BiSbO4 in Cmmm, -0.8% biaxial strain in the (001) plane by r2SCAN+SOC -> directionally averaged hole effective mass (harmonic mean) 0.684 m_0
AgLiTa2O6 in Cmmm, #65, at 3 gigapascals by RPBE -> directionally averaged hole effective mass (harmonic mean) 0.895 m_0
silver sulfide bromide in R3, #146, keeping the Ag3SI lattice by rSCAN (remark: doubtful) -> directionally averaged hole effective mass (harmonic mean) 1.843 m_0
H12CuSnN2O6 in P-1, -3% biaxial strain in the (100) plane by PBEsol+D3 -> directionally averaged hole effective mass (harmonic mean) 2.427 m_0, highest spin magnetic moment among all atomic sites 0.583 μB
MgCdZnS3 in P3m1, #156, -1.2% isotropic strain within the (0001) plane by r2SCAN+D3(BJ) -> directionally averaged hole effective mass (harmonic mean) 0.575 m_0
Si3GeO8 in Pmmm, +1.5% uniaxial strain along [100], other dimensions held by DFT (LDA) -> directionally averaged hole effective mass (harmonic mean) 1.253 m_0
HfTiO4 in Cm, -2% uniaxial strain along [010] by DFT-PBE (remark: doubtful) -> directionally averaged hole effective mass (harmonic mean) 3.877 m_0
ordered AgTa0.5Nb0.5O3 in R-3, #148 by DFT-PBEsol -> directionally averaged hole effective mass (harmonic mean) 1.839 m_0